Calculated properties

Calculations on ordered Bi2Te2.5S0.5 (space group Cm) with r2SCAN+rVV10 and r2SCAN (remark: signs depend on the cell's orientation) yield a piezoelectric stress constant (e31) of -0.09 C/m², a piezoelectric stress constant (e32) of 0.25 C/m², a piezoelectric stress constant (e33) of -0.15 C/m² and a piezoelectric stress constant (e35) of -0.17 C/m².
With r²SCAN, we obtain for Ge2B2O5 (space group P1) (remark: signs depend on the cell's orientation) a piezoelectric coefficient d21 of 0.3 pC/N, a piezoelectric coefficient d22 of 5.4 pC/N, a piezoelectric coefficient d23 of 0.0 pC/N, a piezoelectric coefficient d24 of 2.7 pC/N, a piezoelectric coefficient d25 of -1.7 pC/N and a piezoelectric coefficient d26 of -10.8 pC/N.
Calculations on free holes in Ag5PTe2S4 (space group Amm2) with HSE06 + SOC yield a 300 K Seebeck coefficient when doped to 1e+18 carriers per cubic centimeter of 33 μV/K, a 300 K Seebeck coefficient when doped to 1e+19 carriers per cubic centimeter of 279 μV/K, a 300 K Seebeck coefficient when doped to 1e+20 carriers per cubic centimeter of 140 μV/K and a 300 K Seebeck coefficient when doped to 1e+21 carriers per cubic centimeter of 19 μV/K.
With r²SCAN, we obtain for cubic CaSiO3 perovskite (space group Pm-3m) a wavenumber of the most intense infrared band of 418 1/cm, an intensity of the strongest IR band of 2913 km/mol, a total IR intensity of 5164 km/mol and a highest polar longitudinal optical phonon frequency of 900 1/cm.